Simulation summary

Task: estimate the PBEsol on HSE06 geometries result for Zn on the Ga site in monoclinic gallium oxide (charge 0, spin 1/2, on the Ga site with 4 O at a mean 1.84 Å, about Cs symmetry, nucleus: Ga with 6 O at 1.94 to 2.09 Å, 3.71 Å from the atom with the most spin).
Answer: quadrupole coupling eQVzz/h of ⁶⁹Ga 12.9 MHz and net spin on the atom (in its Voronoi cell) 0.000 electrons

Task: estimate the DD-PBE0 on HSE06 geometries result for a Ga monovacancy neighboring a H interstitial defect in wurtzite gallium nitride (space group P6$_3$mc) (charge 0, spin 1, about Cs symmetry, nucleus: Ga with 4 N at 1.93 to 1.94 Å, 1.94 Å from the atom with the most spin, mean of 2 alike).
Answer: quadrupole coupling eQVzz/h of ⁶⁹Ga 9.51 MHz and net spin on the atom (in its Voronoi cell) -0.001 electrons

Q: What does HSE06 hybrid DFT give for W on the In site neighboring a Ga monovacancy in monoclinic IGZO (space group P2/m) (Ga and Zn ordered in rows, charge +1, spin 1/2, on the In site with 6 O at a mean 2.19 Å, about C1 symmetry, nucleus: Ga with 5 O at 1.81 to 2.15 Å, 2.15 Å from the atom with the most spin) (remark: not fully relaxed)?
A: The quadrupole coupling eQVzz/h of ⁶⁹Ga is -19.7 MHz, the field-gradient asymmetry η is 0.35, the net spin on the atom (in its Voronoi cell) is -0.006 electrons, the net s spin on the atom (in its PAW sphere) is -0.003 electrons and the net p spin on the atom (in its PAW sphere) is -0.005 electrons.